First-principles data

At the r2SCAN+rVV10 level, Zr(NEtMe)4 adsorbed on bare CoSi2(111), ending in a Si-Co-Si trilayer (coverage 0.91 per nm², intact) shows a length of the shortest adsorbate-to-surface Zr-Co bond of 3.23 angstrom, a length of the shortest adsorbate-to-surface N-Si bond of 1.87 angstrom, a maximum adsorption-induced Zr–N bond length change of 0.264 angstrom, a maximum adsorption-induced C–N bond length change of 0.048 angstrom and a maximum adsorption-induced C–H bond length change of -0.016 angstrom.